hydrolysis of the Si–C bond of Si(OH)$_3$-CH$_3$ (a low-k organosilicate cluster model) in aqueous solution, extra explicit H2O: 3, medium: pure water, mechanism: associative | DLPNO-CCSD(T)/CBS//B3LYP-D4 plus ωB97M-V/SMD solvation (remark: this method missed its lab check; the change with temperature is unreliable) | decadic logarithm of the Eyring–Polanyi rate per bond in s⁻¹ at 80 °C in neat water: -21.2 | decadic logarithm of the Eyring–Polanyi rate per bond in s⁻¹ at 160 °C in neat water: -16.7
aqueous cleavage of the Ti-N bond of Ti(NH2)3-NHTi(NH2)3 (a cluster model of a nitrogen-rich nitride of Ti) by HF, 3 additional explicit H₂O, etchant at 1 mol L⁻¹, path starting with binding of the new group at the metal center | r²SCAN-D4/SMD//B3LYP-D4 (remark: this method missed its lab check; the change with temperature is unreliable; the metal has fewer neighbors than in many solids, so may react far more easily than its film; the metal may hold too few waters; ωB97M-V's barriers on metals are below measured ones; forms with a further bridge, which can be much lower, were left out) | log10(k$_{Eyring}$/s⁻¹) per bond at 80 °C with 1 mol/L etchant: 7.0
the aqueous cleavage of the Si-O bond of SiF3-OSiH3 (a cluster model of SiO2) by HF with acetic acid, 3 further explicit waters, etchant at 1 mol/L, its parts already together, associative path | r²SCAN-D4/SMD//B3LYP-D4 (remark: this method missed its lab check; the change with temperature is unreliable) | lg(k/s⁻¹) per bond from Eyring theory at 80 °C and c(preassociated etchant) = 1 mol/L: 8.2
aqueous Si(OSiH$_3$)(OH)$_2$-OSiH$_3$ + H$_3$PO$_4$ + H$_3$O⁺ reaction (Si–O cleavage, SiO$_2$ cluster model), associative reaction path, 1 M etchant as a preformed complex, 3 added explicit waters | LC-ωPBE-D3(BJ)/SMD//B3LYP-D4 (remark: this method missed its lab check; the change with temperature is unreliable) | lg(k/s⁻¹) per bond from Eyring theory at 80 °C and c(preassociated etchant) = 1 mol/L: 1.7 | lg(k/s⁻¹) per bond from Eyring theory at 160 °C and c(preassociated etchant) = 1 mol/L: 1.8
Ga–O bond cleavage in the Ga silicate cluster model [Ga(OH)$_3$-OSi(OH)$_3$]⁻ by HF$_2$⁻ in aqueous solution, 3 additional explicit H₂O, etchant at 1 mol L⁻¹, path starting with binding of the new group at the metal center | r²SCAN-D4/SMD//B3LYP-D4 (remark: this method missed its lab check; the change with temperature is unreliable; continuum solvation is poor at so high a charge; the metal has fewer neighbors than in many solids, so may react far more easily than its film; the metal may hold too few waters; ωB97M-V's barriers on metals are below measured ones; forms with a further bridge, which can be much lower, were left out) | log10(k$_{Eyring}$/s⁻¹) per bond at 80 °C with 1 mol/L etchant: 6.6
aqueous cleavage of the Al-O bond of Al(OH)2(H2O)-OSi(OH)3 (a cluster model of a silicate of Al) by HO2⁻ (keeping its O-O bond), 3 additional explicit H₂O, etchant at 1 mol L⁻¹, path starting with binding of the new group at the metal center | LC-ωPBE-D3(BJ)/SMD//B3LYP-D4 (remark: this method missed its lab check; the change with temperature is unreliable; the metal has fewer neighbors than in many solids, so may react far more easily than its film; the metal may hold too few waters; ωB97M-V's barriers on metals are below measured ones; forms with a further bridge, which can be much lower, were left out) | log10(k$_{Eyring}$/s⁻¹) per bond at 80 °C with 1 mol/L etchant: 2.7
aqueous cleavage of the Ge-Si bond of Ge(OSiH3)3-SiH3 (a cluster model of SiGe under its native oxide) by HF, 3 additional explicit water molecules, 1 M etchant, direct pathway without adduct formation | PBE0-D3(BJ)/SMD//B3LYP-D4 (remark: this method missed its lab check; the change with temperature is unreliable; ωB97M-V's barriers for Ge and SiGe are far above those from measured etch rates) | log10(k$_{Eyring}$/s⁻¹) per bond at 80 °C with 1 mol/L etchant: -17.0
aqueous Si(OH)$_3$-OSiH$_3$ + F⁻ reaction (Si–O cleavage, SiO$_2$ cluster model), no further explicit waters, etchant at 1 mol/L, associative path | r²SCAN-D4/SMD//B3LYP-D4 (remark: this method missed its lab check; the change with temperature is unreliable; with so few waters the separated reactants lie too high, so the etchant seems too reactive) | log10(k$_{Eyring}$/s⁻¹) per bond at 80 °C with 1 mol/L etchant: 7.2
aqueous-phase scission of the tin–oxygen bond in Sn(OH)$_3$-OSn(OH)$_3$ (a molecular model for SnO$_2$) by HF, 3 additional explicit H₂O, etchant at 1 mol L⁻¹, path starting with binding of the new group at the metal center | LC-ωPBE-D3(BJ)/SMD//B3LYP-D4 (remark: this method missed its lab check; the change with temperature is unreliable; the metal has fewer neighbors than in many solids, so may react far more easily than its film; the metal may hold too few waters; ωB97M-V's barriers on metals are below measured ones; forms with a further bridge, which can be much lower, were left out) | log10(k$_{Eyring}$/s⁻¹) per bond at 80 °C with 1 mol/L etchant: 5.5
the aqueous cleavage of the Si-N bond of Si(NH2)2(OH)-N(SiH3)2 (a cluster model of silicon nitride) by water, 3 further explicit waters, in pure water, associative path | LC-ωPBE-D3(BJ)/SMD//B3LYP-D4 (remark: this method missed its lab check; the change with temperature is unreliable; probably overstates the barrier, as another protonated group would leave first; ωB97M-V's Si-N barriers are far below those from measured etch rates) | decadic logarithm of the Eyring–Polanyi rate per bond in s⁻¹ at 80 °C in neat water: 1.0 | decadic logarithm of the Eyring–Polanyi rate per bond in s⁻¹ at 160 °C in neat water: 2.9
the aqueous cleavage of the Si-O bond of SiF3-OB(OH)2 (a cluster model of borosilicate glass) by HF2⁻, 3 further explicit waters, etchant at 1 mol/L, associative path | PBE0-D3(BJ)/SMD//B3LYP-D4 (remark: this method missed its lab check; the change with temperature is unreliable) | log10(k$_{Eyring}$/s⁻¹) per bond at 80 °C with 1 mol/L etchant: 8.5
hydrolysis of the Ge-H bond of GeH(SiH$_3$)$_2$-H (SiGe cluster model) in water, direct pathway with no adduct intermediate, in pure water, 3 extra water molecules treated explicitly | DLPNO-CCSD(T)/CBS//B3LYP-D4 plus ωB97M-V/SMD solvation (remark: this method missed its lab check; the change with temperature is unreliable; ωB97M-V's barriers for Ge and SiGe are far above those from measured etch rates) | decadic logarithm of the Eyring–Polanyi rate per bond in s⁻¹ at 80 °C in neat water: -19.6 | decadic logarithm of the Eyring–Polanyi rate per bond in s⁻¹ at 160 °C in neat water: -15.2
the aqueous cleavage of the Si-O bond of Si(OH)3-OSi(OH)3 (a cluster model of SiO2) by H2O2 (keeping its O-O bond), 3 further explicit waters, etchant at 1 mol/L, associative path | LC-ωPBE-D3(BJ)/SMD//B3LYP-D4 (remark: this method missed its lab check; the change with temperature is unreliable) | log10(k$_{Eyring}$/s⁻¹) per bond at 80 °C with 1 mol/L etchant: -0.8
Si-Si bond cleavage in Si(SiH$_3$)(OH)$_2$-SiH$_3$ (a cluster model of silicon) by NH$_3$ in aqueous solution, associative attack at 1 molar etchant, with 3 more water molecules included explicitly | r²SCAN-D4/SMD//B3LYP-D4 (remark: this method missed its lab check; the change with temperature is unreliable) | log10(k$_{Eyring}$/s⁻¹) per bond at 80 °C with 1 mol/L etchant: -2.0
the aqueous cleavage of the Si-O bond of SiF3-OSiF3 (a cluster model of SiO2) by F⁻, 3 further explicit waters, etchant at 1 mol/L, associative path | PBE0-D3(BJ)/SMD//B3LYP-D4 (remark: this method missed its lab check; the change with temperature is unreliable) | log10(k$_{Eyring}$/s⁻¹) per bond at 80 °C with 1 mol/L etchant: 6.3
aqueous cleavage of the Si-N bond of SiCl(OH)2-NHSiH3 (a cluster model of nitride with leftover Cl) by OH⁻, associative attack at 1 molar etchant, with 3 more water molecules included explicitly | r²SCAN-D4/SMD//B3LYP-D4 (remark: this method missed its lab check; the change with temperature is unreliable; a lower path may exist; ωB97M-V's Si-N barriers are far below those from measured etch rates) | log10(k$_{Eyring}$/s⁻¹) per bond at 80 °C with 1 mol/L etchant: 3.5
the aqueous cleavage of the Si-Ge bond of Si(OSiH3)3-GeH3 (a cluster model of SiGe under its native oxide) by HF, 3 further explicit waters, etchant at 1 mol/L, associative path | r²SCAN-D4/SMD//B3LYP-D4 (remark: this method missed its lab check; the change with temperature is unreliable; ωB97M-V's barriers for Ge and SiGe are far above those from measured etch rates) | log10(k$_{Eyring}$/s⁻¹) per bond at 80 °C with 1 mol/L etchant: 0.4
cleavage of the Ge–Ge bond in the Ge cluster model Ge(OH)$_3$-GeH$_3$ by aqueous OH⁻, associative attack at 1 molar etchant, with 3 more water molecules included explicitly | PBE0-D3(BJ)/SMD//B3LYP-D4 (remark: this method missed its lab check; the change with temperature is unreliable; ωB97M-V's barriers for Ge and SiGe are far above those from measured etch rates) | log10(k$_{Eyring}$/s⁻¹) per bond at 80 °C with 1 mol/L etchant: 0.2
aqueous cleavage of the B-O bond of [B(OH)F2-OSiH3]⁻ (a cluster model of borosilicate glass) by water (helped by H3PO4), 3 additional explicit water molecules, 1 M etchant, dissociative pathway | r²SCAN-D4/SMD//B3LYP-D4 (remark: this method missed its lab check; the change with temperature is unreliable) | log10(k$_{Eyring}$/s⁻¹) per bond at 80 °C with 1 mol/L etchant: 2.4 | log10(k$_{Eyring}$/s⁻¹) per bond at 160 °C with 1 mol/L etchant: 2.6
the aqueous cleavage of the Ge-O bond of GeCl3-OGeH3 (a cluster model of GeO2) by H2O2 (keeping its O-O bond), 3 further explicit waters, etchant at 1 mol/L, associative path | r²SCAN-D4/SMD//B3LYP-D4 (remark: this method missed its lab check; the change with temperature is unreliable) | log10(k$_{Eyring}$/s⁻¹) per bond at 80 °C with 1 mol/L etchant: 4.4
the aqueous cleavage of the Si-Cl bond of Si(OSiH3)(OH)2-Cl (a cluster model of SiO2 with leftover Cl) by HF2⁻, 3 further explicit waters, etchant at 1 mol/L, associative path | DLPNO-CCSD(T)/CBS//B3LYP-D4 plus ωB97M-V/SMD solvation (remark: this method missed its lab check; the change with temperature is unreliable) | log10(k$_{Eyring}$/s⁻¹) per bond at 80 °C with 1 mol/L etchant: 6.6
aqueous-phase scission of the indium–nitrogen bond in In(OH)$_2$(H$_2$O)-NHIn(OH)$_2$(H$_2$O) (a molecular model for InN) by HF, 3 additional explicit H₂O, etchant at 1 mol L⁻¹, path starting with binding of the new group at the metal center | LC-ωPBE-D3(BJ)/SMD//B3LYP-D4 (remark: this method missed its lab check; the change with temperature is unreliable; the metal has fewer neighbors than in many solids, so may react far more easily than its film; the metal may hold too few waters; ωB97M-V's barriers on metals are below measured ones; forms with a further bridge, which can be much lower, were left out) | log10(k$_{Eyring}$/s⁻¹) per bond at 80 °C with 1 mol/L etchant: 0.9
the aqueous cleavage of the Si-O bond of SiF3-OSiH3 (a cluster model of SiO2) by OH⁻ with N(CH3)4⁺, 3 further explicit waters, etchant at 1 mol/L, its parts already together, associative path | LC-ωPBE-D3(BJ)/SMD//B3LYP-D4 (remark: this method missed its lab check; the change with temperature is unreliable) | lg(k/s⁻¹) per bond from Eyring theory at 80 °C and c(preassociated etchant) = 1 mol/L: 2.4
aqueous cleavage of the Al-N bond of [Al(OH)3-NH2]⁻ (a cluster model of AlN in an alkali) by water, hydrolytic cleavage in neat water with 3 additional explicit waters | LC-ωPBE-D3(BJ)/SMD//B3LYP-D4 (remark: this method missed its lab check; the change with temperature is unreliable; the metal has fewer neighbors than in many solids, so may react far more easily than its film; the metal may hold too few waters; ωB97M-V's barriers on metals are below measured ones) | decadic logarithm of the Eyring–Polanyi rate per bond in s⁻¹ at 80 °C in neat water: 11.8 | decadic logarithm of the Eyring–Polanyi rate per bond in s⁻¹ at 160 °C in neat water: 12.3